Computed values

1. orthorhombic Mo₄Ta₂BC₃ (space group Amm2): TM (remark: doubtful: the cell and its end members may not have kept one structure) energy of mixing from TaMo2B2 and TaMo2C2 in the P4/mbm structure 26.40 meV/atom